Calculated properties

orthorhombic ordered Hf0.5Ti0.5Si2 (No. 38) by vdW-DF-C09 => density of states within about 0.2 eV of the Fermi level 0.226 states/eV per atom
cubic CsKAgSbCl6 (No. 216) by PBE0@PBE => computed band gap 3.03 eV
orthorhombic ordered La2S1.5Se1.5 (No. 26) by PBE+D3(BJ) => bulk modulus 68 GPa
(100)-oriented alpha-MgH2 surface (No. 136), 11.3 Å film by r2SCAN+D3(BJ) (remark: doubtful: it includes the strain energy of another functional's geometry) => surface energy 0.79 J/m²
orthorhombic ordered Ta0.5Nb0.5N (No. 38), point defect V(Ta)^{0}, under +3% of biaxial strain in the (11-20) plane, 32-atom cell by PBEsol => density of states within about 0.4 eV of the Fermi level 0.256 states/eV per atom
BaSrCuO3 (C2/m) by PBE (remark: doubtful) => shear modulus (Hill average) 44.40 GPa, Young's modulus (Hill average) 113.9 GPa, Poisson's ratio (Hill average) 0.282, longitudinal speed of sound in a polycrystal 5.066 km/s, transverse speed of sound in a polycrystal 2.790 km/s, elastic Debye temperature 364.9 K
monoclinic Bi3SbTe6 (No. 6), ultrathin sheet, 2 layers by rev-vdW-DF2 => cleavage energy 0.35 J/m²
(10-10)-oriented hexagonal CaNi2Si surface (No. 194), 10.3 Å film by PBEsol => surface energy 1.84 J/m²
orthorhombic MoW2Sn6 (No. 21) by LDA => mean distance from W to its 10 nearest neighbours 2.927 Å
rhombohedral HfSiC2 (No. 160) by HSE06@PBE => computed widest gap near the Fermi level 2.092 eV, computed gap between filled and empty levels 2.092 eV
tetragonal ordered Hf0.5Zr0.5SiO4 (No. 119) by PBEsol => computed widest gap near the Fermi level 4.613 eV, computed gap between filled and empty levels 4.613 eV
(001)-oriented monoclinic Ni3Sn4 surface (No. 12), 15.0 Å film by PBEsol => mean distance to the nearest neighbour 2.547 Å, distance between the film's outermost nuclei 13.11 Å, shortest distance between two atoms 2.458 Å
2H-SnS2 (No. 164) by revPBE+D3(BJ) => computed band gap 0.83 eV; vs expt.: band gap 2.28 eV (single crystal, p-type, halogen-free vapor transport, 5% excess sulfur)
tetragonal MnS (No. 119), point defect Zn(Mn), 1 in 16 by r2SCAN+rVV10 => net spin moment of the cell 5 μB, largest spin moment on one atom 4.134 μB
Rh2S3, film with its surfaces parallel to the (0001) planes, about 8 Å thick, with Al for the outermost Rh by HSE06@PBE => ionization energy 6.89 eV
cubic ordered Na0.5Li0.5BaH3 (No. 225), point defect Pb(Na), 1 in 4 by PET-OMat-S (machine-learned potential) => substitution energy 2.75 eV
trigonal Hf2TiC3 (No. 164), point defect C(i)^{0}, 24-atom cell by RPBE => density of states within about 0.4 eV of the Fermi level 0.192 states/eV per atom
trigonal Ti2HfCN2 (No. 156), point defect V(Ti)^{0} (next to 6 N), under +2.4% of biaxial strain in the (0001) plane, 24-atom cell, from the pure elements by PBE (remark: doubtful: it includes the strain energy of another functional's geometry) => formation energy 3.86 eV
CsInTe3 (P21/c), (010) surface, 19.9 Å film by PBEsol => mean distance to the nearest neighbour 2.995 Å, distance between the film's outermost nuclei 18.14 Å, shortest distance between two atoms 2.767 Å
(100)-oriented tetragonal LaAu2Si2 surface (No. 139), 6.6 Å film by PBE => work function 4.14 eV
monoclinic Co4Pd3 (No. 12) by PBEsol => largest spin moment on one atom 1.851 μB
(10-10)-oriented hexagonal WAl5 surface (No. 182), 4.3 Å film by r2SCAN => surface energy 2.10 J/m²
GaAl2PAs2 (Imm2), neutral Ga vacancy, 30-atom cell by PBE+D3(BJ) (remark: doubtful: the moment doesn't fit the electron count, so bands are partly filled on this k-mesh) => net spin moment of the cell 1.365 μB, largest spin moment on one atom 0.153 μB
monoclinic Cu3In2AlO6 (No. 12), point defect V(O)^{0} (next to 2 Al, 1 Cu and 1 In), 36-atom cell by PBEsol => mean outward shift of the defect site's first shell of neighbours -0.068 Å, largest shift of a host atom 0.682 Å
(100)-oriented tetragonal KAg2AsO4 surface (No. 121), 5.9 Å film by PBEsol => computed smallest direct gap 0.861 eV
HfZr (P-6m2), Mo substituting for Zr, 1 in 18 by PBE => lattice constant a 3.205 Å, lattice constant c 5.098 Å, mean distance from the doped site to its 12 nearest neighbours 3.124 Å, change in volume per atom -1.101 %
HfTa2Ge6 (C222) by SevenNet-l3i5 (machine-learned potential) (remark: without LO-TO splitting) => highest zone-center phonon 253 cm⁻¹
monoclinic NiFe (No. 12) by PBE => density of states within about 0.4 eV of the Fermi level 1.052 states/eV per atom, spin polarisation near the Fermi level -51.98 %, largest spin moment on one atom 2.565 μB; vs expt.: Fe0.5Ni0.5 (alloy, Fm-3m): ordered moment 2.54 μB (single crystal, for Fe, 300 K, disordered, neutron scattering)
monoclinic TiMoS4 (No. 8), ultrathin sheet, 2 layers by PBE+D3(BJ) => density of states within about 0.2 eV of the Fermi level 0.546 states/eV per atom
rhombohedral InGaZnO4 (No. 160), point defect Cd(Ga), 1 in 4 by PBE (remark: doubtful) => net spin moment of the cell 0.972 μB
Cs3KAg2Bi2 (Pm) by PBE => volume 44.0 Å³ per atom
GaAl5N6, film with its surfaces parallel to the (10-10) planes, about 9 Å thick ({11-20} on the underlying hexagonal axes), with Sc for the outermost Al by rSCAN => electron affinity 1.63 eV